DD-RSH-CAM+SOC gives SrNiTeO6 (space group No. 149) (ε_biax = +1.2% in the (0001) plane) a calculated band gap of 4.63 eV.